Calculated properties

Within DFT-HSE06, Ba substituting for Cs in Cs2ZrBr5I [I4mm] (1 in 8) (remark: doubtful: it includes the strain energy of another functional's geometry) is found to have an energy of substitution of -0.36 eV. GaAlSe3 [Cc] was studied in PET-OMat-S (machine-learned potential), where its E_f equals -0.71 eV atom⁻¹.